When Ba2MnIr3O12 (R-3m) is calculated with r2SCAN, the total spin moment (SOC included) is 0.74 μB per formula unit.
When TlIrTeO6 (Imma) is calculated with r2SCAN, the total spin moment (SOC included) is 0.07 μB per formula unit.
We ran r2SCAN+U+rVV10 on CsUVCl6 (P312) and found that its total spin moment (SOC included) is 0.10 μB per formula unit.
We ran r2SCAN on Hf7P4 (C2/m) and found that its total spin moment (SOC included) is 0.46 μB per formula unit.
When orthorhombic BiMnO3 is calculated with r2SCAN+U, the total spin moment (SOC included) is 3.99 μB per formula unit.
We ran r2SCAN on Sr5Pb3F (I4/mcm) and found that its total spin moment (SOC included) is 0.31 μB per formula unit.
We ran r2SCAN on Y4IrIn (F-43m) and found that its total spin moment (SOC included) is 0.10 μB per formula unit.